Calculated properties

compound  space group  case  functional  remark  result
two-atom system of uncharged O and Ta in free space  -  for the lowest-energy unrestricted determinant found  scalar-relativistic r²SCAN  -  expectation value of the S² operator with the atoms 0.5 Å apart 0.75; expectation value of the S² operator with the atoms 0.6 Å apart 0.76; expectation value of the S² operator with the atoms 0.7 Å apart 0.76; expectation value of the S² operator with the atoms 0.8 Å apart 1.76; expectation value of the S² operator with the atoms 0.9 Å apart 3.76; expectation value of the S² operator with the atoms 1 Å apart 3.76
Sn$_{3}$PdBa  I4mm, No. 107  r2SCAN-relaxed structure  PBEsol + Boltzmann transport with a constant relaxation time  the same calculation in r2SCAN missed its lab check on Hall coefficients for a constant mean free path; a component's sign depends on the scattering that is assumed  ordinary low-field Hall coefficient R$_{H}$ for B ∥ a at 295 K (negative for electrons) 2.80 ×10⁻¹⁰ m³/C; 295 K low-field ordinary Hall coefficient (B along c, electrons negative, holes positive) 5.54 ×10⁻¹⁰ m³/C; ordinary Hall effect (OHE) coefficient averaged over orientations at 295 K (weak field, negative for electrons) 3.72 ×10⁻¹⁰ m³/C
a-InGaZnO (In:Ga:Zn = 1:1:4)  -  O atom (neighbours Ga at 1.86 Å (which has 4 O), Zn at 1.94 Å (4 O), In at 2.21 Å (5 O); 2.61 Å from the defect) at an O vacancy (charge +2; the missing O was bonded to 2 In and 2 Zn; nearest metals Zn at 2.4 Å, In at 2.4 Å, In at 2.4 Å, Zn at 2.9 Å and Zn at 3.4 Å)  r2SCAN  such values missed their lab check; a learned potential made the glass  C_Q(¹⁷O) 4.68 MHz; η (EFG) 0.32
substitutional F on the O site in amorphous In-Zn-O (In:Zn = 2:1)  -  average over sites  HSE06 (relaxed in HSE06)  a learned potential made the glass; not checked against measurements; only 8 of 16 sites gave a value; some sites trap no further electrons; some of its traps are shallow in r2SCAN, and may ionise in a larger cell  (+1/−1) transition level below the conduction band -1.06 eV
baddeleyite-type hafnium dioxide  -  Ta$_{Hf}$ center, charge state +1  PBEsol  -  5th shortest Ta–O interatomic distance 2.08 Å; Ta–O stretching force constant for the 5th nearest O atom 4.7 eV/Å²; 6th shortest Ta–O interatomic distance 2.16 Å; Ta–O stretching force constant for the 6th nearest O atom 2.0 eV/Å²; 7th shortest Ta–O interatomic distance 2.18 Å; Ta–O stretching force constant for the 7th nearest O atom -0.7 eV/Å²
Σ19 (331)[1$\bar{1}$0] STGB in CsCl-type RhAl  -  -  r2SCAN  -  largest interstitial void radius, measured to the nearest nucleus 2.16 Å
reduced-density amorphous InGaZnO$_{4}$ (ρ = 5.53 g cm⁻³)  -  Zn atom (bonded to 4 O; 3.09 Å from the defect) at interstitial H (charge -1; as H on metal; nearest metals Zn at 1.6 Å, Zn at 1.7 Å, Zn at 2.9 Å, Zn at 3.1 Å and In at 3.3 Å)  r2SCAN  not checked against measurements; a learned potential made the glass; usually not the lowest form at this charge; without the cell's charged background, about 0.2 eV higher per unit of positive charge; with the core hole its sign may differ  Zn 1s binding energy shift in the initial-state approximation, relative to the Zn mean in the pristine film 0.43 eV; ΔE$_{B}$(Zn 1s, initial state) with respect to the same site in the defect-free cell -0.07 eV
a shorted capacitor of polar (Pca21) HfO2 (111) between Ir(111) electrodes  -  6 cation planes thick, fcc Ir strained to fit the film, abrupt single-domain model, polarization counted from cubic fluorite  TASK on r²SCAN+rVV10 geometries  the same calculation in HSE06 missed its lab check  Φ$_{n}$ (P pointing away from the interface) 3.02 eV; electron SBH at the interface on the head side of the polarization vector 3.16 eV; hole barrier height for polarization directed away from the interface 2.78 eV; E$_{F}$ − E$_{V}$ at the interface that the polarisation points towards 2.64 eV